{"formula": "orthorhombic Ga₂RhMg₃Ho₃H", "sg": "Amm2", "xc": "DFT-r2SCAN", "density [g/cm³]": 6.90, "states at Fermi level [per eV per atom]": 0.456}
{"formula": "rhombohedral calcium molybdenum oxide (CaMoO₃)", "sg": "R3̄c", "xc": "DFT-r2SCAN", "density [g/cm³]": 5.11, "energy above competing phases [meV/atom]": 58, "cohesive energy [eV/atom]": 5.84, "states at Fermi level [per eV per atom]": 0.21, "expt.": "CaMoO3 (perovskite type, Pnma): density 5.171 g/cm³ (X-ray cell volume)"}
{"formula": "rhombohedral CuPF₆", "sg": "R3̄", "xc": "DFT-r2SCAN", "density [g/cm³]": 3.70, "energy above competing phases [meV/atom]": 81, "cohesive energy [eV/atom]": 3.93}
{"formula": "orthorhombic Na₄ON₆", "sg": "Cmce", "xc": "DFT-r2SCAN", "density [g/cm³]": 1.98, "energy above competing phases [meV/atom]": 47, "cohesive energy [eV/atom]": 3.68}